DFT results

formula  space group  case  method  remark  surface energy [J/m²]
CoPt3Ni3  R3m  (11-20) surface, 5.3 Å film  r²SCAN  doubtful: it includes the strain energy of another functional's geometry  2.11
Mn3B2  P4/mbm  (101) surface, 6.4 Å film  r²SCAN  doubtful: it includes the strain energy of another functional's geometry  3.08
MgAgCl3  R-3  (10-11) surface, 10.7 Å film  r2SCAN+D3(BJ)  -  0.45
MgCo4Ge6  I-42m  (001) surface, 12.9 Å film  HSE  doubtful: it includes the strain energy of another functional's geometry  1.61
TiV2  P63/mmc  (10-10) surface, 4.3 Å film  r²SCAN  -  2.20
SrZnO2  R-3m  (11-20) surface, 3.8 Å film  r²SCAN  -  0.52
BaGaAl  P-6m2  (11-20) surface, 17.7 Å film  PBEsol+D3(BJ)  doubtful: it includes the strain energy of another functional's geometry  1.11
ScNi2Cu4  I4/mmm  (101) surface, 3.7 Å film  r²SCAN  -  1.96
Co5Cu  P-6m2  (11-20) surface, 3.7 Å film  HSE  doubtful: it includes the strain energy of another functional's geometry  1.57
Ca3Co4Ga2  C2/m  (010) surface, 6.1 Å film  GGA-PBEsol  -  1.39
Y3GeTe2  Immm  (100) surface, 4.2 Å film  DFT-LDA  doubtful: it includes the strain energy of another functional's geometry  1.07
Mg2Cd3S3Se2  R3m  (11-20) surface, 4.1 Å film  GGA-PBEsol  -  0.38